[ωB97M-V/SMD//B3LYP-D4] SiH2(NH2)-H + HO2⁻ reaction in water oxidizing the Si-H bond (cluster model of hydrogen-rich nitride or polysilazane), explicit solvation by 3 extra waters, 1 molar etchant, oxidation in more than one elementary step (remark: this method missed its lab check; probably too high, as this functional overestimates saddles with a long O-O bond): electronic energy of the fourth transition state relative to the separated reactants (H-O forms, Si-H breaks and O-O breaks) = -10.9 kJ/mol